First-principles data

1. the reaction SiH3SiH* → SiH3* + SiH* on Sc/Si-terminated ScSi(010) (axes c < a < b): harmonic transition-state theory on RPBE//rev-vdW-DF2 (remark: the saddle has no imaginary mode on a rigid slab) log₁₀ of the forward rate constant k_f (s⁻¹) at 200 °C 9.3, log₁₀ of the forward rate constant k_f (s⁻¹) at 300 °C 9.9, log₁₀ of the forward rate constant k_f (s⁻¹) at 400 °C 10.4, log10 of the reverse rate coefficient in s⁻¹ per surface site at 300 °C, for unit coverages of the reacting species 4.4
2. low-density a-InGaZnO4 model with ρ = 5.53 g·cm⁻³, In atom (bonded to 6 O; 3.98 Å from the defect) at interstitial H (charge +1; as a hydroxyl; nearest metals Ga at 2.3 Å, Zn at 2.3 Å, Zn at 2.7 Å, Ga at 2.8 Å and In at 3.0 Å): r2SCAN (remark: such values missed their lab check, which had only other elements; a learned potential made the glass) ¹¹⁵In C_Q 113 MHz, EFG asymmetry parameter η 0.72
3. cleavage of the Si–N bond of the silicon nitride cluster model Si(OH)3-NHSiH3 by H3PO4 in aqueous solution, 2 further explicit waters, etchant at 1 mol/L, associative path: ωB97M-V/SMD//B3LYP-D4 (remark: this method missed its lab check) Gibbs energy change ΔG for forming the prereaction complex from the separated reactants at 25 °C 22.7 kJ/mol, Gibbs free energy of the first transition state (Si-O bond formation) relative to the separated reactants at 25 °C 36.8 kJ/mol, Gibbs energy of the addition intermediate at 25 °C measured from the isolated reactants -0.7 kJ/mol, ΔG(isolated reactants → transition state 2) for cleavage of the Si–N bond at 25 °C 14.1 kJ/mol, G_rel of the product complex (25 °C, reference: infinitely separated reactants) -37.4 kJ/mol
4. Mn-substituted Σ5 (210)[001] STGB (Ni site) of CsCl-type NiAl, 5.45 solute atoms per nm²: PBEsol (remark: the solute changed the boundary's structure) μ(Mn solute) 2.86 μ_B
5. gaseous Co(NH2)(cod)⁺, quartet, cation of: amido(1,5-cyclooctadiene)cobalt: ωB97M-V//ωB97X-D3(BJ) (remark: the doublet is spin-contaminated, so the true gap may differ much) E_el(doublet) − E_el(quartet) 0.39 eV
6. interstitially incorporated W in amorphous SiO2, charge +3, Fermi level at mid-gap, mean over cells' lowest sites: HSE06 on r2SCAN geometries (remark: not checked against measurements; a learned potential made the glass) solution energy relative to a free W atom 0.75 eV
7. F-substituted OH/Si(111) (one OH atop each outermost Si, 2.6 OH per nm² replaced), removal of one surface atom as SiF2(g), 1.15 nm² cell: rev-vdW-DF2//r2SCAN+rVV10 (remark: not checked against measurements; an upper bound) ΔE_removal at the most favorable site found, with any ligands drawn from the surface 4.12 eV
8. amorphous Ga-Zn mixed oxide with a molar Ga-to-Zn ratio of 1:2, Zn atom (bonded to 4 O at 1.95 to 2.12 Å), defect-free, quenched sample 4: HSE06 on r2SCAN geometries (remark: such values missed their lab check; a learned potential made the glass) ⁶⁷Zn quadrupole coupling constant (C_Q) 30.9 MHz
9. a-Ga2O3, O atom (bonded to 3 Ga at 1.85 to 2.00 Å) (the higher in coupling of 2 such), defect-free, quenched sample 5: r2SCAN (remark: such values missed their lab check; a learned potential made the glass) ¹⁷O QCC (C_Q) 6.26 MHz, EFG asymmetry parameter η 0.14
10. gas-phase reaction HfCpCl3 + SiCl(OSiH3)3 → HfCl4 + Si(OSiH3)3(cyclo[CHCHCHCHCH]), second reactant: a molecular model of a chloride; surface modeled: silica: transition-state theory with Eckart tunneling on PW6B95-D3(BJ)//ωB97X-D3(BJ) (remark: not checked against measurements) log10 rate constant (cm3 molecule-1 s-1, 100 °C, high-P limit) -43.6, log10 rate constant (cm3 molecule-1 s-1, 200 °C, high-P limit) -38.1, log10 rate constant (cm3 molecule-1 s-1, 300 °C, high-P limit) -34.5, log10 rate constant (cm3 molecule-1 s-1, 400 °C, high-P limit) -31.9
11. reaction CoCp(CO)2* → CoCp(CO)* + CO* on Si-terminated CoSi2(111) precovered with 6.1 Co per nm², 1.49 nm² cell: optB88-vdW//rev-vdW-DF2 (remark: the same calculation in rev-vdW-DF2 missed its lab check on clean surfaces' barriers; an adsorbed state may be short-lived; it may split as it lands) activation energy (E_a) relative to the adsorbed reactant state 0.17 eV
12. cluster of 5 Ta atoms on the bare RuAl(110) surface, lowest form found, unreacted with the surface: RPBE (remark: the same calculation in r2SCAN+rVV10 missed its lab check) cluster binding energy per atom vs. separated adatoms on the surface (positive = bound) 0.00 eV, energy required to detach a single atom from the cluster onto the bare surface as an isolated adatom 0.18 eV, E/atom above the bulk metal 0.76 eV, average energy per atom needed to remove all atoms of the cluster from the surface to vacuum as free atoms 6.72 eV, ΔE of fission into supported clusters of size 3 and 2 0.90 eV
13. addition reaction OsO4 + HF → OsO3(OH)F in the gas phase: transition-state theory with Eckart tunneling on PBE0-D3(BJ)//ωB97X-D3(BJ) (remark: not checked against measurements; may be far slower at low pressure) log10 rate constant (cm3 molecule-1 s-1, 100 °C, high-P limit) -24.5, log10 rate constant (cm3 molecule-1 s-1, 200 °C, high-P limit) -21.9, log10 rate constant (cm3 molecule-1 s-1, 300 °C, high-P limit) -20.3, log10 rate constant (cm3 molecule-1 s-1, 400 °C, high-P limit) -19.1
14. Si dangling bond (backed by three C) with added O near the interface of nitrided SiO2 on the polar faces of 4H-SiC, 0.7 Å into the 4H-SiC from interface 1, the Si face, (0001), of 4H-SiC against nitrided SiO2: HISS (remark: one site in one model; a metastable level in HSE06; a lower structure may be missing; the passivant also bonds to other atoms; the same calculation in HSE06 missed its lab check) E_t − E_v (0/-1), 4H-SiC 0.07 eV
15. amorphous In-Ga mixed oxide with a molar In-to-Ga ratio of 3:1, O atom (bonded to 2 In and 1 Ga; 3.62 Å from the defect) at interstitial H (charge -1; as H on metal; nearest metals In at 1.9 Å, In at 1.9 Å, In at 2.4 Å, In at 3.1 Å and In at 3.2 Å): r2SCAN (remark: not checked against measurements; a learned potential made the glass; usually not the lowest form at this charge; without the cell's charged background, about 0.2 eV higher per unit of positive charge; with the core hole its sign may differ) O 1s XPS binding energy shift (initial-state approximation) referenced to the mean of all O sites in the defect-free film -0.45 eV, initial-state ΔBE(O 1s) vs. the same atom without the defect -0.01 eV
16. dissociation of adsorbed CH3CH(CH2)O into adsorbed CH3CHCH2 and O on the Si/Ti-terminated Ti5Si3(0001) surface: r2SCAN+rVV10//rev-vdW-DF2 (remark: not checked against measurements; run without spin, with rev-vdW-DF2's change with spin added; the program warned about an electronic state; an adsorbed atom has sunk below the surface) reaction energy at infinite separation of the adsorbed species -2.58 eV
17. isolated slab with 6 metal-atom layers built from bulk P21/c Hf0.5Zr0.5O2 in the (111) orientation, Hf and Zr in alternate planes, bare, doped with 2 Y for Hf and 1 O vacancy per 49 Å² cell, dopants in the second cation layer: one-shot HSE06 on r2SCAN+rVV10 orbitals and geometries (remark: not checked against measurements; the k-mesh can miss a band edge) IP (surface near the dopants) 7.10 eV, ionization energy I of the face farther from the dopants 7.92 eV, electron affinity (E_vac − E_C), near-dopant face 2.16 eV, EA (far face) 2.97 eV, calculated electronic band gap (counting any surface states) 4.95 eV
18. amorphous In-Zn oxide (In:Zn = 1:2), Zn atom (bonded to 5 O; 3.86 Å from the defect) at interstitial H (charge -1; as H on metal; nearest metals Zn at 1.6 Å, In at 1.9 Å, Zn at 2.1 Å, Zn at 2.6 Å and Zn at 3.2 Å): r2SCAN (remark: not checked against measurements; a learned potential made the glass; usually not the lowest form at this charge; without the cell's charged background, about 0.2 eV higher per unit of positive charge; with the core hole its sign may differ) Zn 1s XPS binding energy shift (initial-state approximation) referenced to the mean of all Zn sites in the defect-free film -0.04 eV, initial-state ΔBE(Zn 1s) vs. the same atom without the defect 0.02 eV
19. clean TiN(100), one impact of a neutral 50 eV Ar atom, incident at 55° from the normal, on a line that passes 1.89 Å from N at the top and 1.72 Å from Ti 0.2 Å below the top, slab at 0 K: r2SCAN molecular dynamics (remark: not checked against measurements; one trajectory, not a mean) kinetic energy of the reflected argon atom 21.06 eV, energy ratio E_1/E_0 of the scattered Ar projectile 42.1 %, angle between the outgoing direction of the reflected Ar and the surface normal 51 degrees, angle between the incoming and outgoing velocity vectors of the reflected argon 74 degrees
20. wurtzite GaN [P63mc], B on Ga's site next to interstitial Be, charge +2, Cs symmetry, local vibrational mode: the highest of 13, mainly a stretch of N-B: PBEsol at r2SCAN's lattice wave number within the harmonic approximation 1117 cm⁻¹
21. orthorhombic titanium disilicide [Fddd], Zn randomly substituted for Si, 2.9 per 100 lattice sites, or 4% of the Si sites: PBEsol typical spacing from one zinc atom to the closest other zinc atom 4.80 Å, typical nearest-neighbor distance from Zn to Ti 2.60 Å, typical nearest-neighbor distance from Zn to Si 2.53 Å, typical spacing from one titanium atom to the closest other titanium atom 3.15 Å, typical nearest-neighbor distance from Ti to Si 2.53 Å, typical spacing from one silicon atom to the closest other silicon atom 2.52 Å
22. beta-Si3N4 (0001) surface, 6.0 NH2/nm² + 6.0 NH/nm², reaction Hf-N-H* + TiCl4 → Hf-N-TiCl3* + HCl (next cycle's ligand exchange; following N-H* + HfCl4 → N-HfCl3* + HCl and then N-HfCl3* + NH3 → N-HfCl2(NH2)* + HCl and then N-HfCl2(NH2)* + NH3 → N-HfCl(NH2)2* + HCl and then N-HfCl(NH2)2* + NH3 → N-Hf(NH2)3* + HCl; the grafted Hf is bonded to one N and two NH2 of the surface), 1.50 nm² cell: RPBE//r2SCAN+rVV10 (remark: r2SCAN+rVV10 missed its lab check on barriers; a higher saddle may lie on the way; a lower path may exist; the saddle covers only a later part of the step; the saddle may be that of another motion) E_a from the start of the path 0.75 eV, saddle-point energy relative to the separated reactants -0.03 eV, maximum uphill energy along the full pathway through desorption, from any state to any later one 0.80 eV
23. gaseous AlH(NH2)2: ωB97X-D3(BJ) dipole moment 1.19 D
24. monoclinic zirconia [P2_1/c], Ta–N complex (TaZr–NO), charge +1, spin 1/2, on the O site with 3 Zr at a mean 2.09 Å, about C1 symmetry, nucleus: O with 1 Ta at 2.20 Å and 3 Zr at 2.20 to 2.30 Å, 2.84 Å from the atom with the most spin: r2SCAN on HSE06 geometries (remark: this charge is never the stable one; in a test radical the isotropic part was over 25% off the all-electron value) ¹⁷O hyperfine coupling (A_xx + A_yy + A_zz)/3 -9.50 MHz, A_dip(¹⁷O) (A∥ = A_iso + 2A_dip) -4.22 MHz
25. hydrogen interstitial defect in a-In-Zn-O, In/Zn = 2/1, mean over samples, Fermi level at the conduction band minimum, against ½H2: HISS (remark: a learned potential made the glass; the activation energy is too high, to judge by measurements) formation energy of the most stable site plus percolation barrier for migration, charge +1 0.10 eV
26. α-cristobalite SiO2(101) with 4.9 F per nm², then modified (O replaced by 2 F: 3.7 per nm²), recoil ejection of OSiF3 from the surface, kick along the outward normal to the group OSiF3 as a whole, which has 1 O-Si bond to the surface and whose O lies 2.54 Å below the highest atom, 1.63 nm² cell at 0 K: r2SCAN r(O–Si) of the bond to the substrate prior to the kick 1.60 Å, O-Si bond length within the group before the kick 1.60 Å, average intra-group F-Si bond length before the kick 1.57 Å, net Bader charge on the group before the kick -0.80 e, Bader effective charge of the struck oxygen atom before momentum transfer -1.61 e, average QTAIM charge of the Si atoms directly bonded to it before the impulse 3.25 e
27. otherwise clean GaAs(001)-c(4×4)α, reaction AsH3(g) + Cl* → AsH2* + HCl(g) (exchange with a surface group; the molecule's H atom bonds to the surface group's Cl atom, and the rest of the molecule stays on the surface) at a surface Ga atom, a neighbouring As bears H, the dimer is the middle one of its block, 1.28 nm² cell: rev-vdW-DF2//r2SCAN+rVV10 (remark: not checked against measurements) reactant adsorption energy (negative if bound) -0.54 eV, net reaction energy including product desorption, from separated reactants to separated products 0.41 eV, E_rxn with the gaseous product still adsorbed, relative to the separated reactants 0.58 eV
28. Ti [P63/mmc], Fe migration by the interstitial mechanism: r2SCAN Fe magnetic moment in the lowest-energy configuration 0 μ_B, relaxation volume in the lowest-energy state 12.3 Å3, shortest Fe-Ti distance in the lowest-energy state 2.05 Å
29. triclinic ordered GeSe0.75S0.25 [P-1], Pt dopant on a Ge site (PtGe), an ordered alloy, on the 2i site with 1 S + 2 Se neighbours at a mean 2.53 Å: DD-RSH-CAM Pt–Se nearest-neighbour bond length for charge -2 2.47 Å, Pt off-site displacement, q = -2 0.97 Å
30. Sb substituting for one Si atom at a depth of 1.6 Å in Ni/Si-terminated NiSi(010), axes b < a < c: r2SCAN+rVV10 on rescaled rev-vdW-DF2 geometries (remark: the same calculation in rev-vdW-DF2 missed its lab check on pure metals; metastable, as a structure with a displaced host atom lies lower) formation energy of substitutional Sb at the Si site relative to SbH3(g) − 3/2 H2(g) and Si(s) 0.15 eV, ΔE_seg (this site minus the equivalent site at 5.0 Å depth) -0.10 eV
31. amorphous Al2O3 with an amorphous HfO2 overlayer, Al atom (bonded to 4 O at 1.72 to 1.93 Å; 2.7 Å from the defect's centre; 5.1 Å into the amorphous Al2O3 from the other interface) at an O vacancy (charge +2; 4.2 Å into the amorphous Al2O3 from the interface) in a stack: PBEsol ΔSCF on HSE06 geometries (remark: atoms' shifts narrowly missed their lab check; one small model of the interface; includes a wider rearrangement of the stack; the frozen core made Al's shifts 12% off in test molecules) Al 2p XPS peak shift toward higher binding energy from the average position inside the amorphous Al2O3 before the defect is introduced 0.68 eV, Al 2p core-level shift in the initial-state approximation, relative to the average for atoms inside the amorphous Al2O3 in the absence of the defect 0.69 eV, ΔBE(Al 2p), final-state component, w.r.t. avg. BE inside defect-free a-Al2O3 -0.01 eV
32. the gas-phase protolysis Ga(CH3)F2 + HF → GaF3 + CH4: transition-state theory with Eckart tunneling on ωB97M-V//ωB97X-D3(BJ) (remark: this method missed its lab check on rates) log10 rate constant (cm3 molecule-1 s-1, 100 °C, high-P limit) -20.2, log10 rate constant (cm3 molecule-1 s-1, 200 °C, high-P limit) -18.8, log10 rate constant (cm3 molecule-1 s-1, 300 °C, high-P limit) -17.8, log10 rate constant (cm3 molecule-1 s-1, 400 °C, high-P limit) -17.0